{"formula": "RbMnZrSe3", "sg": "No. 63", "xc": "r2SCAN with spin–orbit coupling", "orbital moments (spins along b, Mn) [μB]": 0.026, "orbital moments (spins along b, Zr) [μB]": -0.026, "orbital moments (spins along a, Mn) [μB]": 0.026, "orbital moments (spins along a, Zr) [μB]": -0.023}